{"compound": "GaInSSe", "space_group": "P-3m1", "system": "freestanding sheet, 1 layer", "method": "r²SCAN+rVV10", "remark": "doubtful", "E_vac − E_CBM [eV]": 4.3}
{"compound": "MoSeTe", "space_group": "Pnma", "method": "LDA", "calculated energy gap [eV]": 0.8}
{"compound": "zinc-blende GaAs", "space_group": "F-43m", "system": "(110) surface, 12.2 Å film", "method": "PBE", "E_vac − E_CBM [eV]": 4.0, "expt.": "electron affinity 4.07 eV (single crystal, (110) face, photoelectric threshold minus gap)"}
{"compound": "Ti2CN", "space_group": "R-3m", "system": "O substituting for C, 1 in 7", "method": "LDA", "near-Fermi-level density of states (DOS, window half-width ≈ 0.4 eV) [states/eV per atom]": 0.320}
{"compound": "InAuSeTe", "space_group": "R3m", "system": "Hg substituting for In, 1 in 7", "method": "PBE", "cell parameter a [Å]": 4.514, "cell length c [Å]": 21.83, "⟨d_NN⟩ (dopant site, 4-fold coordination) [Å]": 2.875, "volume change per atom [%]": -0.893}
{"compound": "Zn2STe", "space_group": "R3m", "system": "Se substituting for S, 1 in 7", "method": "PBE", "substitutional energy [eV]": 0.0}
{"compound": "TiHf3C2N2", "space_group": "R3m", "system": "neutral Hf-site vacancy (site 1 of 3), 32-atom cell", "method": "PBEsol", "near-Fermi-level density of states (DOS, window half-width ≈ 0.4 eV) [states/eV per atom]": 0.189}
{"compound": "Al3BiO6", "space_group": "R3", "method": "PBEsol", "ρ [g/cc]": 6.406, "average nearest-neighbour interatomic distance [Å]": 1.926, "cell parameter a [Å]": 5.088, "cell length c [Å]": 13.38, "average bond length from Al to its 6 closest atoms [Å]": 1.946}